low-density non-crystalline InGaZnO4 (mass density 5.24 g/cm³), Ga atom (bonded to 4 O; 3.42 Å from the defect) at an O vacancy holding one H (charge -1; as H on metal; the missing O was bonded to 1 In, 1 Ga and 1 Zn; nearest metals Ga at 1.8 Å, Zn at 2.1 Å, In at 2.3 Å, Zn at 2.9 Å and Zn at 3.2 Å) | r²SCAN (remark: not checked against measurements; a learned potential made the glass; it may ionize in a larger cell; metals trap two of the electrons, and in HSE06 such forms are almost never as stable as charge +1; without the cell's charged background, about 0.2 eV higher per unit of positive charge; with the core hole its sign may differ) | initial-state Ga 1s binding energy relative to the average for gallium in the defect-free film -0.15 eV | defect-induced initial-state shift in the Ga 1s binding energy of the same atom 0.01 eV